DFT results

We ran HLE17 on a sheet of ZrSnS4 (Pmn21) (2 layers) (remark: doubtful) and found that its directional harmonic mean hole mass ⟨1/m_h*⟩⁻¹ is 0.427 m0. We ran r2SCAN on K3RbCdP2 (R3m) and found that its directional harmonic mean hole mass ⟨1/m_h*⟩⁻¹ is 2.379 m0, its VRH shear modulus G is 7.85 GPa, its aggregate Young's modulus Y (VRH) is 20.44 GPa, its Rb₄CdP₂–K₄CdP₂ mixing energy (R3̄m endmembers as reference) is 3.305 meV atom⁻¹, its VRH Poisson's ratio is 0.302 and its polycrystalline P-wave velocity is 3.400 km s⁻¹.